Simulation summary

Q: What does DFT-r2SCAN give for P at the C position paired with vanadium at the Si position in 4H-SiC in No. 186 (ground-state configuration in each charge state) (remark: not checked against measurements)?
A: The relaxation volume (charge 0) is 15.1 Å³, the slope of the formation energy with tensile biaxial strain in the (001) plane (charge 0) is -490 meV/% and the slope of the formation energy with tensile strain under uniaxial stress along [100] (charge 0) is -196 meV/%.

Q: What does DFT-r2SCAN give for In-site Ge at the In core of the 90° Lomer dislocation in InP in No. 216 (Burgers vector 1/2⟨110⟩, line along ⟨110⟩, glide plane (001), core structure: 5/7 ring, one defect per 16.7 Å of line) (remark: this method missed its lab check in Si; includes the potential of a charged line, which depends on the cell; the crystal between the cell's cores is strongly sheared)?
A: The binding energy to the dislocation (positive if they attract, charge +1) is 1.25 eV.

Task: estimate the HSE06 on r²SCAN geometries result for an O atom (bonded to 3 Ga; 3.70 Å from the defect) at interstitial H (charge -1; as a hydroxyl; nearest metals Ga at 2.4 Å, Ga at 2.6 Å, Ga at 2.6 Å, Ga at 2.7 Å and Ga at 2.8 Å) in glassy Ga2O3 (remark: such values missed their lab check; a learned potential made the glass; metals trap two of the electrons; includes a lasting rearrangement of the glass).
Answer: quadrupole coupling C_Q of ¹⁷O 7.73 MHz

Q: What does ωB97M-V//ωB97X-D3(BJ) give for the gas-phase silylation Ni(CH2CHCH2)Cp + Si2Cl6 → Ni(SiCl3)Cp + SiCl3CH2CHCH2 (remark: not checked against measurements; a far lower saddle may exist)?
A: The transition-state enthalpy at 298 K (relative to the separated reactants, singlet path, step 2 of 2) is 19.7 kJ/mol.

Task: estimate the DFT-PBEsol result for the band of the symmetric C-H stretch of CH3 bonded to Si (2 modes per cell) at the reacting site before the step O-H* + SiMe3(NMe2) → O-SiMe3* + HNMe2 on α-cristobalite SiO2(101) with a trimethylsiloxy grafting density of 2.4 nm⁻² and 2.4 OH groups per nm² (1.6 nm² per periodic cell) (remark: not checked against measurements; one of several forms of this termination).
Answer: infrared intensity (per cell, field normal to the surface) 1.1 km/mol

Task: estimate the DFT-r2SCAN result for K migration by the vacancy mechanism in RhAl in Pm-3m (on Rh's site, paired with a vacancy of Rh) (remark: not checked against measurements; may not be converged with the cell's size).
Answer: solute-vacancy binding energy (positive if they attract) 0.23 eV

Task: estimate the r²SCAN+rVV10 result for the reaction Hf-O + HBr → Hf-Br + H-O of one molecule with one Hf-O bond in amorphous HfSiO4 (at one 2.01 Å bond picked for a low transition state, with the attacked Hf bonded to 6 O, and the leaving O to 1 Si and 1 Hf at an angle of 103° to the bond, before the molecule comes) (remark: a learned potential made the glass).
Answer: Bader charge of the attacked Hf 2.61 e and Bader charge of the leaving O -1.45 e

Q: What does HSE06-D3(BJ)//r²SCAN+rVV10 give for the reaction SiHCl3(g) + H* → SiHCl2* + HCl(g) (exchange with a surface group; the molecule's Si atom gives one of its own H atoms to the leaving group, and takes the surface's) at a surface Sn atom next to Ge on H-covered Ge(001)-2×1 (2.56 nm² cell) (remark: not checked against measurements)?
A: The activation barrier (from an intermediate) is 1.74 eV, the transition-state energy (relative to the separated reactants) is 1.24 eV, the reverse barrier (from the adsorbed products) is 1.25 eV and the overall barrier (largest rise from any state to a later one, desorption included) is 1.74 eV.

Q: What does ωB97X-D3(BJ) give for the gas-phase protolysis Pt(CH3)I(CO)2 + HI → PtI2(CO)2 + CH4?
A: The Pt-I distance (new bond in the first product) is 2.59 Å, the Pt-I Mayer bond order (new bond in the first product) is 0.78, the Hirshfeld charge on the Pt in the first product is 0.19 e, the H-C distance (new bond in the second product) is 1.10 Å and the H-C Mayer bond order (new bond in the second product) is 1.00.

Q: What does DFT-r2SCAN give for wurtzite AlN with Ca on 8.33% of the cation sites and Zr on 8.33% of the cation sites ((0001) film at -3% biaxial strain, one quasi-random Al40Ca4Zr4N48 cell, lowest unconstrained path found for polarization reversal in 48 formula units) (remark: not checked against measurements)?
A: The switching barrier is 75.7 meV per formula unit.

Task: estimate the r²SCAN with HSE06 band edges result for Ti_i in MgZn7Se8 in No. 216 (chemically ordered alloy) (remark: a lower state may be missing; less sure for a partly filled d or f shell; a charge may not be stable; an unsure finite-size correction; the host's gap may be too narrow).
Answer: transition level above valence band (+4/+3) 0.24 eV and transition level below conduction band (+4/+3) 2.25 eV

Task: estimate the PBEsol + non-self-consistent spin-orbit coupling on rescaled r²SCAN geometries result for a free-standing (110) slab, 0.21 nm thick, of PtAl2 in No. 225 (1 monolayer, 300 K, transport along [1-10]) (remark: not checked against measurements).
Answer: ballistic conductance per width 3.06 G₀/nm, ballistic conductance per cross-sectional area 1.14 ×10¹⁵ S/m², ratio to the bulk's ballistic conductance per area 1.33 and ratio to the bulk's conductivity (at the same constant relaxation time) 1.28

Q: What does r²SCAN+rVV10 on rev-vdW-DF2 geometries give for an ordered monolayer of the phosphonic acid C6H2F5O3P (R-PO(OH)2 → RPO3H* + H*, R = pentafluorophenyl, H* on a surface anion) on bare monoclinic ZrO2(-111) (2.25 molecules per nm², 1 per cell) (remark: this kind of calculation missed its lab check; such changes were mostly too negative; protons moved, so the layer isn't quite the equation's product)?
A: The change in work function on coating (the step in the vacuum level, with no band bending) is 0.18 eV.

Task: estimate the r²SCAN+rVV10 result for one Y adatom on a diamond(111) surface whose top C atoms each carry one H (remark: this method missed its lab check on barriers).
Answer: hopping diffusion barrier in the easiest direction 0.002 eV

Q: What does HSE06 (relaxed in HSE06) give for an O vacancy in amorphous Sn-Zn oxide (Sn:Zn = 1:1) (remark: a learned potential made the glass; not checked against measurements; the RPA puts such levels lower in energy; some of its traps are shallow in r2SCAN, and may ionise in a larger cell)?
A: The standard deviation over sites of the transition level (+2/0) is 0.38 eV, the standard deviation over sites of the transition level (+2/0, after any downhill hop at each charge) is 0.31 eV and the standard deviation over sites of the transition level (+2/0, with both charges kept at one site) is 0.25 eV.

Task: estimate the RPBE on r²SCAN geometries result for silicon interstitial in amorphous Ni50Zr50 (atom relaxed after insertion at the largest voids, unweighted mean over sites) (remark: the same calculation in r2SCAN missed its lab check; a learned potential made the glass; single hops understate the barrier to diffusion).
Answer: barrier of the easiest single hop 0.73 eV